(Zn, La) co-substituted perovskite BaZrO₃ (1 Zn on Zr sites and 2 La on Ba sites per 8 formula units), most favorable arrangement found, P1 symmetry, no external stress; r2SCAN+rVV10 (remark: not checked against measurements); mean Zn–X distance (X = bonded atom): 2.124 Å; minimum Zn bond distance d_min: 2.098 Å; CN_eff(Zn): 6; largest zinc shift from the ideal position: 0.05 Å; largest oxygen shift from the ideal position: 0.56 Å